Compound	Symmetry	Case	Theory	Remark	Result
bare monoclinic HfO2(-111)	-	C atom (bonded to 3 H and C; 3.8 Å above the adsorbate-free surface's top heavy atom; one of 2 alike) of intact adsorbed SiH3(NiPr2), coverage 0.76 per nm²	r2SCAN+rVV10	at best metastable, as a reacted form is lower	bond length C-H 1.09 Å; bond length C-C 1.53 Å
aqueous Si–O cleavage reaction between NH2OH (reacting at its O site) and Si(OSiH3)2F-OSiH3 (a molecular model of SiO2)	-	3 additional explicit water molecules, 1 M etchant, associative mechanism	ωB97M-V/SMD//B3LYP-D4	this method missed its lab check	gas-phase electronic part of the Gibbs energy barrier at 25 °C -0.8 kJ/mol; continuum solvation part of the Gibbs energy barrier at 25 °C 2.9 kJ/mol; zero-point part of the Gibbs energy barrier at 25 °C 7.9 kJ/mol; thermal enthalpy part of the Gibbs energy barrier at 25 °C -3.0 kJ/mol; entropic (-TΔS) part of the Gibbs energy barrier at 25 °C 65.7 kJ/mol
reaction Ti(CH3CH(CH3)O)2* → Ti(CH3CH(CH2)O)(CH3CH(CH3)O)* + H* on Si/Ti-terminated C54-TiSi2(131) (axes a < b < c)	-	-	harmonic transition-state theory on optB88-vdW//rev-vdW-DF2	the same calculation in rev-vdW-DF2 missed its lab check on barriers; the barrier may be too low, as DFT didn't follow the whole path	log10 of the forward rate constant in s⁻¹ (200 °C) 4.1; log10 of the forward rate constant in s⁻¹ (300 °C) 5.5; log10 of the forward rate constant in s⁻¹ (400 °C) 6.5; log10 of the backward rate constant in s⁻¹ (300 °C, per site at unit coverages) 8.4
α-tellurium dioxide	-	Pd(i) defect, best-case growth conditions for incorporation, μ_Pd = -0.07 eV with the elemental standard state as zero	r2SCAN with HSE06 band edges	a lower state may be missing; not checked against measurements	formation energy with Fermi level at valence band top (charge +2) -1.54 eV; formation energy with Fermi level at valence band top (charge +1) 0.38 eV; formation energy with Fermi level at valence band top (charge 0) 2.55 eV; formation energy with Fermi level in mid gap 2.47 eV
MgO (magnesium oxide)	-	Sc(Mg)–Ga(Mg) center, charge +1, spin 1/2, about C2v symmetry, nucleus: Mg with 6 O at 2.07 to 2.11 Å, 4.24 Å from the atom with the most spin, mean of 2 alike	PBEsol on HSE06 geometries	this charge is never the stable one; the isotropic part lacks core polarization	isotropic ²⁵Mg hyperfine coupling a -7.97 MHz; axial ²⁵Mg hyperfine coupling b (A∥ = a + 2b) -0.29 MHz
adsorbate-free Cu (111) facet	-	Si atom (in a molecule with no bond to the surface; bonded to C and 3 Cl) of intact adsorbed Si(nPr)Cl3, surface coverage 1.14 nm⁻²	PBEsol ΔSCF on r2SCAN+rVV10 geometries	not checked against measurements; at best metastable, as a reacted form is lower; a charge-transfer final state, so the main line may lie higher	core-level Si 2p3/2 binding-energy shift (relative to Si bonded to C and 3 Cl in gaseous Si(nPr)Cl3, after adding the adsorbate-free surface's work function) -1.17 eV
rutile germanium dioxide	P42/mnm, no. 136	V(Ge)–Sb(Ge) center, charge -2, spin 1/2, about C1 symmetry, nucleus: O with 3 Ge at 1.86 to 1.92 Å, 2.56 Å from the atom with the most spin	r2SCAN on HSE06 geometries	-	quadrupole coupling eQVzz/h of ¹⁷O 7.28 MHz; net spin on the atom (in its Voronoi cell) 0.025 electrons
bare Ir(111)	-	band of the C-C stretch of CH2 bonded to C and Ir (one mode per cell) at the reacting site after the step Ru(EtCp)2 → C14H17Ru* + H* (Ru(EtCp)2 dissociates at a C-H bond of an ethyl's CH3), 1.0 nm² cell	PBEsol	not checked against measurements; the product may have lower forms	infrared intensity (per cell, field normal to the surface) 0.1 km/mol
the reaction Rh(C2H4)2Cp(g) + 49/6 O3(g) → Rh(s) + 9 CO2(g) + 13/2 H2O(g)	-	-	r2SCAN+rVV10//rev-vdW-DF2	this method missed its lab check, putting depositions too far uphill	electronic reaction energy -66.19 eV; reaction free energy with each gas at 1 bar (200 °C) -69.90 eV; reaction free energy with each gas at 1 bar (300 °C) -70.76 eV; reaction free energy with each gas at 1 bar (400 °C) -71.60 eV
amorphous In-Ga-O with In:Ga = 2:1	-	O atom (neighbours Ga at 1.84 Å (which has 4 O), Ga at 2.05 Å (5 O), In at 2.21 Å (6 O), In at 2.43 Å (6 O); 2.68 Å from the defect) at an O vacancy (charge 0; the missing O was bonded to 1 In and 2 Ga; nearest metals Ga at 1.5 Å, In at 2.1 Å, Ga at 2.1 Å, In at 3.0 Å and In at 3.5 Å)	r2SCAN with half a core hole	such values missed their lab check; a learned potential made the glass	shift of the onset of the O K-edge absorption (relative to the same atom without the defect) -0.28 eV; shift of the centroid of the O K-edge absorption (relative to the same atom without the defect) -0.04 eV
6-layer stack of MoS2 in AbA BcB CaC AbA CaC AbA stacking	-	stacking listed bottom to top, anions in uppercase	rev-vdW-DF2	not checked against measurements; this method probably binds layers somewhat too strongly	interlayer binding energy (per interface) 22.66 meV/Å²
HCOOH* → HCO* + OH* on CH2CHCHCH2/Ru(0001) (CH2CHCHCH2 precoverage = 2.0 nm⁻²)	-	simulation cell of 1.02 nm² in the surface plane	rev-vdW-DF2	this method missed its lab check on clean surfaces' barriers; an adsorbed state may be short-lived	reverse activation barrier from the separately adsorbed products 0.80 eV
the gas-phase ligand exchange HfCl4 + GeH4 → HfHCl3 + GeH3Cl	-	-	ωB97M-V//ωB97X-D3(BJ)	-	Eckart tunneling factor at the highest transition state (100 °C) 1; Eckart tunneling factor at the highest transition state (200 °C) 1; Eckart tunneling factor at the highest transition state (300 °C) 1; Eckart tunneling factor at the highest transition state (400 °C) 1
ScF3(100) at its fivefold site	-	ligand transfer F* + SiHCl(CH3)2 → Cl* + SiHF(CH3)2, which hands Cl to a top Sc atom (originally bonded to 5 F), 1.62 nm² cell	RPBE//r2SCAN+rVV10	r2SCAN+rVV10 missed its lab check on barriers; a lower path may exist	activation barrier (from the adsorbed state) 0.87 eV; transition-state energy (relative to the separated reactants) 0.88 eV; reverse barrier (from the adsorbed products) 0.77 eV
O at an interstitial site in amorphous In-Ga-Zn oxide (In:Ga:Zn = 3:1:2 at. ratio)	-	where, in charge state 0, a peroxide bond joins an O bound to Zn (1.99 Å) and In (2.29, 2.36 Å) with an O bound to In (2.15, 2.48 Å), EF at the conduction band bottom, referenced to half the energy of O2	DD-PBE0	a learned potential made the glass; not checked against measurements, and a related check on crystals missed; a single hole may be bound too weakly; one site in one model	formation energy (charge -1) 0.26 eV
gas-phase reaction of Ru(cod)(CO)2 with Si2H6 to give Ru(SiH3)2(cod)(CO)2	-	cod: 1,5-cyclooctadiene	PW6B95-D3(BJ)//ωB97X-D3(BJ)	the same calculation in ωB97M-V missed its lab check on transition metals' reaction enthalpies	reaction enthalpy at 298 K -162.2 kJ/mol
bare GaN(10-10) surface	-	ordered monolayer of the thiol C11H24OS (R-SH → RS* + H*, R = 11-hydroxyundecyl, H* on a surface anion), 4.06 molecules/nm², 2 per cell	rev-vdW-DF2	this kind of calculation missed its lab check; such tilts were far too large	mean tilt of the tails from the surface normal 46 degrees
F on O's site in amorphous In-Zn oxide (In:Zn = 1:1)	-	mean over sites	HSE06 + transition-state theory with r2SCAN prefactors	a learned potential made the glass; not checked against measurements; a lower hop is often missed; one hop doesn't show how mobile it is	log10 of the lowest-barrier hop's rate per second (charge +1, F moves to another place, at 100 °C) -10.8; log10 of the lowest-barrier hop's rate per second (charge +1, F moves to another place, at 250 °C) -3.9; log10 of the lowest-barrier hop's rate per second (charge +1, F moves to another place, at 400 °C) -0.1
outward F diffusion at CoSi(100) (Co/Si termination)	-	subsurface (up to 2.15 Å deep) → surface, most stable site of each, for the weakest-bound F at 5.1 atoms/nm² (4/cell), others still adsorbed	BEEF-vdW + harmonic transition-state theory on rescaled rev-vdW-DF2 geometries and vibrations	not checked against measurements; the saddle leads to a state with another adatom moved	log10 of the rate constant in s⁻¹ (200 °C) 12.6; log10 of the rate constant in s⁻¹ (300 °C) 12.6; log10 of the rate constant in s⁻¹ (400 °C) 12.7
amorphous In-Zn-O with In:Zn = 1:2	-	O atom (bonded to 2 In and 2 Zn; 2.92 Å from the defect) at an O vacancy (charge 0; the missing O was bonded to 3 Zn; nearest metals Zn at 1.5 Å, Zn at 1.7 Å, Zn at 1.7 Å, Zn at 2.9 Å and Zn at 3.2 Å)	r2SCAN	such values missed their lab check; a learned potential made the glass	quadrupole coupling C_Q of ¹⁷O 4.40 MHz; field-gradient asymmetry η 0.78
amorphous indium gallium zinc oxide with an atomic ratio of In:Ga:Zn = 5:1:6	-	O atom (bonded to 1 In, 1 Ga and 1 Zn; 3.16 Å from the defect) at interstitial H (charge +1; as a hydroxyl; nearest metals Zn at 2.4 Å, Ga at 2.6 Å, Zn at 2.6 Å, Zn at 2.7 Å and In at 2.8 Å)	HSE06 on r2SCAN geometries	such values missed their lab check; a learned potential made the glass	quadrupole coupling C_Q of ¹⁷O 3.55 MHz
a regular Si-O bond near the interface of SiO2 on Si(001)	-	0.5 Å into the Si from interface 1, total charge 0, reaction: Si-O + H2O → Si-OH + H-O	HISS + transition-state theory with a kT/h prefactor	one path at one site in one model; not checked against measurements	log10 of the zero-point-corrected forward rate per second (at 125 °C) -7.2; log10 of the zero-point-corrected forward rate per second (at 400 °C) 1.3; log10 of the zero-point-corrected reverse rate per second (at 125 °C) 3.7; log10 of the zero-point-corrected reverse rate per second (at 400 °C) 7.7
carbon-depositing step CCC* → C2* + C* on mixed aluminum/ruthenium-terminated RuAl(110)	-	-	r2SCAN+rVV10//rev-vdW-DF2	not checked against measurements; the slab's lower magnetic state isn't used	reaction energy (each species adsorbed separately) -0.37 eV
RuTi	Pm-3m	Ca on Ru's site, rich limits set by the pure elements or spontaneous vacancies, ignoring other compounds	RPBE on r2SCAN geometries	not checked against measurements; may not be converged with the cell's size	solution energy (Ru-rich, Ca from bulk Ca) 4.60 eV; solution energy (Ti-rich, Ca from bulk Ca) 3.12 eV
hexagonal boron nitride	-	H(i)–C(N) center, expt. lattice, charge state -1, total spin 1/2, point group ≈ C3v	r2SCAN on HSE06 geometries	this charge is never the stable one	net spin on all the B atoms 0.66 electrons; net spin on all the C atoms 0.07 electrons; net spin on all the H atoms 0.19 electrons; net spin on all the N atoms 0.08 electrons
trivalent Si center back-bonded to two Si atoms and one O atom near the Si(001)/HfSiO4 interface	-	0.6 Å into the Si from interface 2, the lower (001) face of Si against HfSiO4, total charge 0, reaction: Si-H + H′2 → Si-H′ + HH′	RPBE + transition-state theory with a kT/h prefactor	one path at one site in one model; the same calculation in HSE06 missed its lab check	log10 of the zero-point-corrected forward rate per second (at 125 °C) -10.5; log10 of the zero-point-corrected forward rate per second (at 400 °C) -0.7; log10 of the zero-point-corrected reverse rate per second (at 125 °C) -12.2; log10 of the zero-point-corrected reverse rate per second (at 400 °C) -1.7
α-alumina	-	F(O)–Cl(O) center, charge -1, spin 1/2, about C1 symmetry, nucleus: O with 4 Al at 1.79 to 2.02 Å, 2.67 Å from the atom with the most spin	r2SCAN on HSE06 geometries	this charge is never the stable one; in a test radical the isotropic part was over 25% off the all-electron value	isotropic ¹⁷O hyperfine coupling a -98.0 MHz; axial ¹⁷O hyperfine coupling b (A∥ = a + 2b) -11.0 MHz
reaction H2* + Cl* → HCl* + H* on Al-terminated γ-TiAl(110) precovered with 11.0 Cl per nm²	-	simulation cell of 1.37 nm² in the surface plane	optB88-vdW//rev-vdW-DF2	the same calculation in rev-vdW-DF2 missed its lab check on clean surfaces' barriers; the surface itself rearranges; the layer rearranges into a lower form than its reference; the layer has a lower arrangement that the search missed; the barrier may be too high, as the path starts above the reactants' lowest state; may include a further rebuilding of the surface; the layer is metastable	activation barrier from the separately adsorbed reactants 3.16 eV
β-Ga2O3(-201) capped with amorphous Al2O3	-	O vacancy with added H (charge +1; 0.9 Å into the amorphous Al2O3 from the interface; nearest its centre are H at 0.0 Å, Al at 1.7 Å and Al at 1.8 Å) in a stack	PBEsol on HSE06 geometries	atoms' shifts narrowly missed their lab check; one small model of the interface; the glass has partly ordered	initial-state Al 2p binding-energy shift caused by the defect (one atom 1.7 Å from the defect's centre) 0.80 eV; initial-state Al 2p binding-energy shift caused by the defect (one atom 1.8 Å from the defect's centre) 0.81 eV; initial-state O 1s binding-energy shift caused by the defect (one atom 2.6 Å from the defect's centre, the lower in value of 2 sorts there) 0.37 eV; initial-state O 1s binding-energy shift caused by the defect (one atom 2.6 Å from the defect's centre, the higher in value of 2 sorts there) 0.59 eV; initial-state Al 2p binding-energy shift caused by the defect (one atom 2.6 Å from the defect's centre) 0.44 eV; initial-state O 1s binding-energy shift caused by the defect (one atom 2.7 Å from the defect's centre, the lower in value of 2 sorts there) 0.34 eV
amorphous In-Ga-Zn oxide (In:Ga:Zn = 1:4:1)	-	O atom (bonded to 3 Ga; 3.41 Å from the defect) at an O vacancy holding one H (charge +1; as H on metal; the missing O was bonded to 2 Ga and 1 Zn; nearest metals Zn at 1.6 Å, Ga at 1.7 Å, Ga at 3.1 Å, Ga at 3.1 Å and Ga at 3.3 Å)	LAK on r2SCAN geometries	such values missed their lab check; a learned potential made the glass	quadrupole coupling C_Q of ¹⁷O 4.95 MHz
an Al vacancy near the interface of SiO2 on the polar faces of Al0.25Ga0.75N	-	3.9 Å into the Al0.25Ga0.75N from interface 2, the N face, (000-1), of Al0.25Ga0.75N against SiO2, at a site bonded to 4 N	HISS	one site in one model; a metastable level in HSE06; a broken-symmetry spin state; the same calculation in HSE06 missed its lab check	transition level above valence band of Al0.25Ga0.75N (+1/0) 1.26 eV
cubic Mo (molybdenum)	Im-3m, no. 229	substitutional Ru-Cl pair (both on Mo sites), supercell of 108 sites, pair 3.04 Å apart on sites 2.73 Å apart, no host atom adjacent to both	r2SCAN	this method missed its lab check on indium's pairs in Cu and Ag	binding energy (positive if they attract) 0.347 eV